DFT results

Within HSE06 on r2SCAN geometries, a Ga atom (bonded to 5 O; 3.69 Å from the defect) at an O vacancy (charge 0; the missing O was bonded to 3 In and 1 Ga; nearest metals In at 1.5 Å, In at 2.1 Å, Ga at 2.5 Å, In at 2.8 Å and Ga at 3.5 Å) in amorphous-phase InGaZnO<sub>4</sub> (remark: such values missed their lab check; a learned potential made the glass) is found to have a ⁷¹Ga QCC (C_Q) of -17.1 MHz.